DFT results

Compound & Symmetry & Method & Elastic shear modulus [GPa] & Elastic modulus [GPa] & Poisson ratio & Density [g/cm³] & Inverse volume compressibility [GPa] & Universal elastic anisotropy (A$_U$) \\
\hline
EuCd2 & Imma & DFT (r2SCAN) & 13.7 & 36.8 & 0.35 & 7.62 & 39.3 & 1.5 \\